DFT results

Calculations on TaNbS6 (space group Pm) with r2SCAN yield a mass per unit volume of 5.06 g/cm^3, an E_compound − E_competing phases of 60 meV atom⁻¹, a cohesive energy E_c of 4.90 eV per atom and a N(E_F) of 0.29 per eV per atom.

Calculations on MgKP (space group P4/nmm) with r2SCAN+rVV10 yield a mass per unit volume of 2.13 g/cm^3, an E_compound − E_competing phases of -172 meV atom⁻¹ and a cohesive energy E_c of 2.91 eV per atom.

Calculations on Al2Pt2Ca (space group P4/nmm) with r2SCAN+rVV10 yield a mass per unit volume of 8.79 g/cm^3, an E_compound − E_competing phases of -16 meV atom⁻¹, a cohesive energy E_c of 5.46 eV per atom and a N(E_F) of 0.47 per eV per atom.

With r2SCAN, we obtain for PbAu4Sb3 (space group Imm2) a mass per unit volume of 11.69 g/cm^3, an E_compound − E_competing phases of 27 meV atom⁻¹, a cohesive energy E_c of 3.05 eV per atom and a N(E_F) of 0.31 per eV per atom.

Calculations on SiB4P3 (space group P-43m) with r2SCAN yield a mass per unit volume of 2.86 g/cm^3, an E_compound − E_competing phases of 158 meV atom⁻¹, a cohesive energy E_c of 5.19 eV per atom and a N(E_F) of 0.27 per eV per atom.

Calculations on Nb3Bi2S6 (space group P-62m) with PBEsol yield a mass per unit volume of 6.07 g/cm^3 and a N(E_F) of 0.38 per eV per atom.

Calculations on Al4Ga2O9 (space group C2/c) with r2SCAN yield a mass per unit volume of 4.87 g/cm^3, an E_compound − E_competing phases of 17 meV atom⁻¹ and a cohesive energy E_c of 5.91 eV per atom.

With r2SCAN, we obtain for Li3SbB2O6 (space group P2_1/c) a mass per unit volume of 3.45 g/cm^3, an E_compound − E_competing phases of 129 meV atom⁻¹ and a cohesive energy E_c of 5.22 eV per atom.

With r2SCAN, we obtain for B2 TlY a mass per unit volume of 9.00 g/cm^3, an E_compound − E_competing phases of 30 meV atom⁻¹, a cohesive energy E_c of 3.56 eV per atom and a N(E_F) of 0.69 per eV per atom.

Calculations on Sn4Ga2Sr (space group Amm2) with HSE06 yield a mass per unit volume of 5.55 g/cm^3 and an E_compound − E_competing phases of 47 meV atom⁻¹.

Calculations on Os5Re4Zr3 (space group P3m1) with r2SCAN yield a mass per unit volume of 16.53 g/cm^3, an E_compound − E_competing phases of 159 meV atom⁻¹, a cohesive energy E_c of 7.52 eV per atom and a N(E_F) of 0.85 per eV per atom.

With r2SCAN+D4, we obtain for IBr (space group Cmcm) a mass per unit volume of 4.52 g/cm^3 and an E_compound − E_competing phases of -20 meV atom⁻¹. Experimentally, IBr (Cmc21) has a density of 4.4157 g/cm³ (273 K).

Calculations on SnCuLu (space group P6_3mc) with r2SCAN yield a mass per unit volume of 9.69 g/cm^3, an E_compound − E_competing phases of 14 meV atom⁻¹, a cohesive energy E_c of 4.43 eV per atom and a N(E_F) of 0.12 per eV per atom.

Calculations on perovskite MgKF3 with r2SCAN+rVV10 yield a mass per unit volume of 3.21 g/cm^3, an E_compound − E_competing phases of -27 meV atom⁻¹ and a cohesive energy E_c of 4.70 eV per atom. Experiment gives it a density of 3.15 g/cm³ (perovskite).

With rev-vdW-DF2, we obtain for Sb2SeI (space group P-3m1) a mass per unit volume of 5.63 g/cm^3, an E_compound − E_competing phases of 33 meV atom⁻¹ and a N(E_F) of 0.01 per eV per atom.

Calculations on Li5Si2 (space group R-3m) with r2SCAN+rVV10 yield a mass per unit volume of 1.52 g/cm^3, an E_compound − E_competing phases of -7 meV atom⁻¹, a cohesive energy E_c of 2.82 eV per atom and a N(E_F) of 0.14 per eV per atom.

Calculations on ZnMg2Y2 (space group I4/mmm) with r2SCAN yield a mass per unit volume of 3.92 g/cm^3, an E_compound − E_competing phases of 39 meV atom⁻¹, a cohesive energy E_c of 2.82 eV per atom and a N(E_F) of 0.80 per eV per atom.

With r2SCAN, we obtain for Os3LuB (space group Pm-3m) a mass per unit volume of 17.38 g/cm^3, a cohesive energy E_c of 7.11 eV per atom and a N(E_F) of 1.109 per eV per atom.

Calculations on TlGe2SbSe6 (space group P1) with PBEsol yield a mass per unit volume of 5.68 g/cm^3.

Calculations on Ti2RuOs (space group Fm-3m) with r2SCAN yield a mass per unit volume of 11.06 g/cm^3, an E_compound − E_competing phases of -2 meV atom⁻¹, a cohesive energy E_c of 6.77 eV per atom and a N(E_F) of 0.19 per eV per atom.

Calculations on K2PbP4O12 (space group I-4) with r2SCAN yield a mass per unit volume of 3.53 g/cm^3, an E_compound − E_competing phases of -10 meV atom⁻¹ and a cohesive energy E_c of 5.08 eV per atom. Experiment gives it a density of 3.524 g/cm³ (tetragonal, X-ray diffraction).

Calculations on Cd2PoSe (space group Pmn21) with r2SCAN yield a mass per unit volume of 6.39 g/cm^3, an E_compound − E_competing phases of 20 meV atom⁻¹, a cohesive energy E_c of 2.26 eV per atom and a N(E_F) of 0.00 per eV per atom.

With r2SCAN, we obtain for CuTiBaAs2 (space group I-4m2) a mass per unit volume of 5.86 g/cm^3, an E_compound − E_competing phases of 1 meV atom⁻¹, a cohesive energy E_c of 4.24 eV per atom and a N(E_F) of 0.59 per eV per atom.

Calculations on AgTmS2 (space group Pmma) with r2SCAN+rVV10 yield a mass per unit volume of 5.93 g/cm^3.